Simulation summary

- SrRhSn4 [Cmcm]: r2SCAN resistivity × MFP, worst axis 25.9 ×10⁻¹⁶ Ω m²
- GaLa₂Mg₃Ni₂ [Cm]: r2SCAN resistivity × MFP, worst axis 49.9 ×10⁻¹⁶ Ω m²
- La4SnAs2 [I-42d]: r²SCAN+rVV10 resistivity × MFP, worst axis 36.5 ×10⁻¹⁶ Ω m², current spin polarisation P 0.0 %
- Ag₈In₂Sc [C2/m]: r2SCAN resistivity × MFP, worst axis 21.5 ×10⁻¹⁶ Ω m²